Compound  Case  Method  Remark  Energy of adsorption (negative = exothermic) [eV]
HI* on CH<sub>2</sub>CHCH<sub>2</sub>-precovered Mo(110), 2.7 CH<sub>2</sub>CHCH<sub>2</sub> nm⁻²  slab area 1.12 × 10⁻¹⁴ cm² per cell  r2SCAN+rVV10//rev-vdW-DF2  the same calculation in rev-vdW-DF2 missed its lab check on clean surfaces  -0.87